Q: What does BEEF-vdW give for the (100) surface plane of Nb8Ni (space group I4/mmm) (14.3 Å thin film)?
A: The density of states N(E) averaged over approximately EF ± 0.2 eV is 1.144 states/eV per atom.

Task: estimate the PBEsol+D3(BJ) result for a film, in (001) orientation, of BaSnBi2 (around 9 Å in thickness, indices relative to the ordered structure's axes, outermost Bi exchanged for P) (remark: doubtful: the cells may differ in a second way, such as a distortion that only some of them made, so their differences needn't come from the stated change).
Answer: work function Φ 3.70 eV

Task: estimate the r²SCAN result for the (100) surface plane of CuInSn (space group P4/nmm) (9.0 Å thin film).
Answer: work function Φ 4.29 eV

Task: estimate the EAM (force field) result for Ag5Cu3 (space group Pmm2).
Answer: bulk modulus B0 114 GPa

Task: estimate the HSE result for PbSiGe16C2 (space group Pm).
Answer: calculated bandgap energy 0.00 eV

Q: What does HISS give for ordered BeSnP0.5As1.5 (space group C2)?
A: The calculated maximum bandgap in the neighbourhood of the Fermi energy is 1.717 eV and the calculated energy gap between occupied and unoccupied states is 1.717 eV.

Task: estimate the r²SCAN result for a gold substitutional on silver (Au_Ag) (site 3 of 3) in AgAl (space group P3m1) (doped with 16.7% gold).
Answer: density of states N(E) averaged over approximately EF ± 0.4 eV 0.312 states/eV per atom

Task: estimate the r²SCAN result for D019 Mg3Y (space group P63/mmc).
Answer: cell length a 6.697 Å and lattice constant c 5.161 Å

Task: estimate the GAM result for neutral hydrogen in an interstitial position (H_i) in Mg3Pb4Se7 (space group C2/m) (42-atom simulation cell, with respect to the elemental phases) (remark: doubtful: it includes the strain energy of another functional's geometry).
Answer: E_f 1.80 eV

Q: What does r²SCAN give for Pb6SeS5 (space group P-62m) (remark: doubtful: the gap is so narrow that the bands may be inverted)?
A: The electron band mass is 0.08 m₀.

Q: What does HSE give for neutral antisite sulfur on the selenium sublattice (S_Se) in MgZn5S5Se (space group R3m) (48-site supercell)?
A: The calculated maximum bandgap in the neighbourhood of the Fermi energy is 2.855 eV and the calculated energy gap between occupied and unoccupied states is 2.855 eV.

Task: estimate the vdW-DF-cx result for a neutral Pd-on-Pt antisite in PtPdCu6 (space group P4/mmm) (32-atom cell, from the pure elements) (remark: doubtful: it includes the strain energy of another functional's geometry).
Answer: E_f 0.13 eV

Task: estimate the GGA-PBEsol result for Ba2CaLaTe4 (space group P2/m).
Answer: heat of formation -1.69 eV/atom

Q: What does DFT-LDA give for the (10-11) surface plane of Ba2Ca7 (space group P-31m) (10.1 Å thin film)?
A: The work function Φ is 2.60 eV.

Task: estimate the rMS-RPBEl result for a neutral Se vacancy (site 2 of 6) in MgCd2Zn3Se6 (space group P3m1) (36-atom cell, from the pure elements) (remark: doubtful: it includes the strain energy of another functional's geometry).
Answer: E_f 1.93 eV

Q: What does HSE give for the (100) surface plane of RbAuSeS2 (space group C2/c) (9.1 Å thin film) (remark: doubtful: the cells may differ in a second way, such as a distortion that only some of them made, so their differences needn't come from the stated change)?
A: The calculated minimum vertical band gap is 2.538 eV.